First-principles data

Y2MoO6(010)/Cu3NbS4(110) junction | r²SCAN+rVV10 with HSE06 band edges | ΔEv (Y2MoO6 relative to Cu3NbS4): -2.10 eV | ΔEc (Y2MoO6 relative to Cu3NbS4): -1.35 eV
film of CaGe2O5(010) on Ba2ZnN2(110) | r²SCAN+rVV10 | W_sep: 1.10 J/m^2 | minimum interfacial distance: 1.90 Å | interfacial dipole: 1.71 eV
film of InBO3(10-11) on rhombohedral Ga2O3(01-12) | r²SCAN+rVV10 | W_sep: 1.32 J/m^2 | minimum interfacial distance: 1.95 Å | interfacial dipole: -0.121 eV
GaS(0001) contacted by Pd(111) | r²SCAN+rVV10 with HSE06 band edges (remark: this method failed a lab check: a barrier's change between two metals on one substrate) | n-type barrier height: 0.900 eV | p-type barrier height: 1.38 eV
Zr3TaC4 (Pm-3m, #221) | r2SCAN meta-GGA | ΔHf: -0.93 eV atom⁻¹
GaAs–Al0.125Ga0.875As0.9375Sb0.0625 heterointerface, coherently strained to (001)-oriented GaAs | HSE06 with spin–orbit coupling | ΔEc (Al0.125Ga0.875As0.9375Sb0.0625 relative to GaAs): 0.0516 eV | ΔEv (GaAs relative to Al0.125Ga0.875As0.9375Sb0.0625): -0.0467 eV | calculated Eg(GaAs): 1.30 eV | calculated Eg(Al0.125Ga0.875As0.9375Sb0.0625): 1.31 eV
Fm-3m Co2MnSi(110) on Pnma Bi2S3(100) | r²SCAN+rVV10 with HSE06 band edges (remark: this method failed a lab check: a barrier's change between two metals on one substrate) | n-type barrier height: 0.0387 eV | p-type barrier height: 1.59 eV
film of trigonal La2O3(0001) on tetragonal BaTiO3(100) | r²SCAN+rVV10 | W_sep: 1.55 J/m^2 | minimum interfacial distance: 1.81 Å | interfacial dipole: -0.898 eV
In0.4375Ga0.5625Sb/In0.3125Al0.25Ga0.4375Sb on In0.375Al0.625Sb(001) | HSE06 with spin–orbit coupling | ΔEc (In0.3125Al0.25Ga0.4375Sb relative to In0.4375Ga0.5625Sb): 0.265 eV | ΔEv (In0.4375Ga0.5625Sb relative to In0.3125Al0.25Ga0.4375Sb): 0.0790 eV | calculated Eg(In0.4375Ga0.5625Sb): 0.227 eV | calculated Eg(In0.3125Al0.25Ga0.4375Sb): 0.571 eV
ZnSe(110)/HfSiO4(101) junction | r²SCAN+rVV10 with HSE06 band edges | ΔEv (ZnSe relative to HfSiO4): 2.32 eV | ΔEc (ZnSe relative to HfSiO4): -2.63 eV
film of LaMg3(100) on HoAs(100) | r²SCAN+rVV10 | W_sep: 1.19 J/m^2 | minimum interfacial distance: 2.71 Å | work function difference (LaMg3 minus HoAs): -0.825 eV
I41/amd BaCu2O2(100) on Fddd Ag2SO4(001), fit 2 | r²SCAN+rVV10 | W_sep: 1.09 J/m^2 | minimum interfacial distance: 1.96 Å | interfacial dipole: -1.93 eV
film of GaSb(110) on ZnSnSb2(110) | r²SCAN+rVV10 | W_sep: 1.31 J/m^2 | minimum interfacial distance: 2.62 Å | interfacial dipole: -0.0108 eV
SnS2(0001) contacted by Cu(111) | r²SCAN+rVV10 with HSE06 band edges (remark: this method failed a lab check: a barrier's change between two metals on one substrate) | n-type barrier height: 0.250 eV | p-type barrier height: 2.03 eV
film of AgYTe2(100) on HgCdTe2(001) [zincblende (100)] | r²SCAN+rVV10 | W_sep: 0.240 J/m^2 | minimum interfacial distance: 3.15 Å | interfacial dipole: 0.412 eV
P2/c ZnWO4(010) on Pmc21 AlGaN2(010) [wurtzite (10-10)] | r²SCAN+rVV10 | W_sep: 1.80 J/m^2 | minimum interfacial distance: 1.98 Å | interfacial dipole: -0.424 eV